DFT results

crystal; space group; lab value; functional; remark; result
(001) scheelite-type CaWO4 surface; -; -; r²SCAN; -; ionization potential 7.87 eV
B2 RuSi; -; -; r²SCAN; -; bulk modulus B 281 GPa
Fe2Ge; P-62m; -; r²SCAN; -; volume per atom 12.5 A^3/atom
NaB3H8; Pmn2_1; -; r²SCAN+rVV10; -; "rigidity modulus 10 GPa; Young's modulus E 26 GPa"
TaN; P-62m; Young's modulus = 575.65 GPa (ε, 293 K); r²SCAN; -; "rigidity modulus 199.2 GPa; Young's modulus E 497 GPa"
Gd2SnI2; P-3m1; -; Boltzmann equation in r²SCAN+rVV10; without scattering by spins; "r2SCAN+rVV10 anisotropy ratio (max/min) of the lattice thermal conductivity at 300 K 7.2; minimum over directions of the lattice thermal conductivity κl at 300 K from r2SCAN Boltzmann transport 0.70 W/mK; average κL at 300 K (BTE, r2SCAN) 3.58 W/mK"
RbLiTiF6; P312; -; r²SCAN; -; formation energy per atom -3.51 eV per atom
Ti3Tc; Immm; -; r²SCAN; -; formation energy per atom -0.32 eV per atom